Computed values

According to LDA, YScPt$_2$Bi$_2$ (#115) has a mixing energy relative to YPtBi and ScPtBi in the F$\bar{4}$3m structure of 9.292 meV/atom.